Calculated properties

Sn5Si3C2 (space group R3m)
functional: HSE03
density of states within about 0.2 eV of the Fermi energy: 0.423 states/eV per atom

orthorhombic Ag2Au (space group Cmcm)
functional: PBEsol
density of states within about 0.2 eV of the Fermi energy: 0.287 states/eV per atom
direction-averaged Drude plasma frequency: 7.975 eV
orientationally averaged ρλ figure of merit: 9.403 10⁻¹⁶ Ω m²

W2SiGe (space group Pmmm)
functional: HSE06
density of states within about 0.2 eV of the Fermi energy: 0.564 states/eV per atom
average Fermi velocity: 7.033 10⁵ m/s
polycrystalline shear modulus in the Voigt-Reuss-Hill approximation: 77.61 GPa
VRH Young's modulus: 208.9 GPa
Hill-averaged Poisson ratio: 0.346
polycrystalline longitudinal elastic wave velocity v_l: 5.022 km s⁻¹

tetragonal W5Mo (space group P4/mmm), fixed Nb5Mo cell
functional: PBEsol
density of states within about 0.2 eV of the Fermi energy: 0.515 states/eV per atom
direction-averaged Drude plasma frequency: 6.792 eV
in-plane Drude plasma frequency: 6.812 eV
intraband plasma frequency ω_p (E ∥ c): 6.752 eV
orientationally averaged ρλ figure of merit: 9.146 10⁻¹⁶ Ω m²
basal-plane ρλ: 9.182 10⁻¹⁶ Ω m²

tetragonal Ba2Pb2As2O (space group I4/mmm)
functional: r2SCAN
density of states within about 0.2 eV of the Fermi energy: 0.098 states/eV per atom

orthorhombic Zr4N3O (space group Cmmm)
functional: r2SCAN+SOC
density of states within about 0.2 eV of the Fermi energy: 0.350 states/eV per atom

trigonal PtAu2 (space group P-3m1)
functional: HISS+SOC
density of states within about 0.2 eV of the Fermi energy: 0.311 states/eV per atom
average Fermi velocity: 10.19 10⁵ m/s

monoclinic Pt3TeS2Se3 (space group Cm), -3% axial strain along [010] at fixed cross-section
functional: vdW-DF-cx
density of states within about 0.2 eV of the Fermi energy: 0.159 states/eV per atom

tetragonal Ti2ZnGa (space group P4/mmm)
functional: LDA
density of states within about 0.2 eV of the Fermi energy: 0.875 states/eV per atom
average Fermi velocity: 3.021 10⁵ m/s

orthorhombic Ta2FeCoPt4 (space group Cmmm)
functional: LDA
density of states within about 0.2 eV of the Fermi energy: 0.796 states/eV per atom
spin polarization P close to the Fermi level: -52.67 %
largest single-site spin moment (m_max): 2.106 Bohr magnetons

tetragonal La3Cu (space group P4/mmm)
functional: r2SCAN+D4
density of states within about 0.2 eV of the Fermi energy: 1.331 states/eV per atom
average Fermi velocity: 3.336 10⁵ m/s

tetragonal Si5C (space group I-4m2)
functional: WC
density of states within about 0.2 eV of the Fermi energy: 0.054 states/eV per atom

tetragonal In4LaCd (space group P4/mmm)
functional: AM05+SOC
density of states within about 0.2 eV of the Fermi energy: 0.597 states/eV per atom

hexagonal V4GePN2 (space group P-6m2)
functional: HISS
density of states within about 0.2 eV of the Fermi energy: 0.446 states/eV per atom

Ru2CoAl4 (space group R-3m), -2% uniaxial strain along [11-20]
functional: PBEsol
density of states within about 0.2 eV of the Fermi energy: 0.511 states/eV per atom
strain energy: 3.457 meV atom⁻¹
axial stress under uniaxial loading (tensile positive): -3.795 GPa

BaIrNiCu (space group R3m)
functional: BLYP
density of states within about 0.2 eV of the Fermi energy: 0.751 states/eV per atom
average Fermi velocity: 2.304 10⁵ m/s